DFT results

| compound | symmetry | case | functional | remark | result |
|---|---|---|---|---|---|
| PbCdSTe | R3m | +3% (0001) biaxial strain | r2SCAN meta-GGA | - | strain-induced change in total energy 12.16 meV atom⁻¹; mean biaxial stress (tension positive) 2.394 GPa |
| ordered In0.125Al0.875As0.875P0.125 | Cm | P = 4 GPa | r2SCAN meta-GGA | - | longest Al–X distance (X = first-shell neighbor) 2.441 Å; relative volume variation -4.673 % |
| Ba4As2S | Fd-3m | at the lattice parameters of Ba4P2S | r2SCAN meta-GGA | - | Hill shear modulus 4.38 GPa; modulus of elasticity (Hill average) 12.59 GPa; elastic stiffness coefficient c11 34.91 GPa; elastic stiffness coefficient c12 32.03 GPa; elastic stiffness coefficient c44 8.82 GPa |
| Os4FeGa5 | P4/mmm | -0.8% (110) biaxial strain | DFT (PBEsol) | - | magnetization M 0.1 μ_B/atom |
| InGeTe2 | P4/mmm | - | DFT-LDA | doubtful: it includes the strain energy of another functional's geometry | ΔEf -0.1 eV per atom |
| Rb2Sb2TeSe3 | P1 | - | DFT-LDA | doubtful: it includes the strain energy of another functional's geometry | ΔEf -0.6 eV per atom |
| Zr4N4AtI3 | P-1 | - | PET-MAD-S 1.6+D3(BJ) (machine-learned potential) | - | Hill shear modulus 26.65 GPa; modulus of elasticity (Hill average) 65.26 GPa; largest normal-mode wavenumber at the simulation cell's Brillouin-zone center 712.2 cm-1; energy difference ΔE with respect to the Fmm2 ordered configuration -0.966 meV atom⁻¹; Hill-averaged Poisson ratio 0.224 |
| Cs2AuAs | Cmcm | - | DFT (PBEsol) | - | harmonic mean of the directional hole effective masses 0.826 mₑ; Hill shear modulus 6.08 GPa; modulus of elasticity (Hill average) 16.36 GPa; Hill-averaged Poisson ratio 0.346; longitudinal wave speed cL in a polycrystal 2.019 km s⁻¹ |
| NbW2Mo3Co7 | R3m | -1.2% (0001) biaxial strain | PET-OMat-S (machine-learned potential) | - | strain-induced change in total energy 5.692 meV atom⁻¹; mean biaxial stress (tension positive) -6.063 GPa |
| LiFeBr2I2 | C2 | +0.75% (001) biaxial strain | DFT (PBEsol) | - | magnetization M 0.0 μ_B/atom |
| Ag2ZnSiS4 | Pc | - | MACE-MPA-0 (machine-learned potential) | - | average volume per atom 21 Å3/atom |
| ordered Fr2MgTe0.5Se1.5 | Cm | - | PBEsol0 | - | calculated smallest valence-to-conduction band gap at the same k-point 3.413 eV |
| MgFeRh4Al2 | P4/mmm | - | optB88-vdW | doubtful: it includes the strain energy of another functional's geometry | ΔEf -0.7 eV per atom |
| C7H3F2P | P21/m | - | r2SCAN+D4 | - | average volume per atom 13 Å3/atom |
| W2Ir3Co3 | P-6m2 | +0.75% (11-20) biaxial strain | PET-OMat-S (machine-learned potential) | - | average volume per atom 14 Å3/atom |
| Cu2In3Sb2 | C2/m | - | optPBE-vdW | - | mean density of states in a window of roughly ±0.2 eV centred on EF 0.385 states/eV per atom |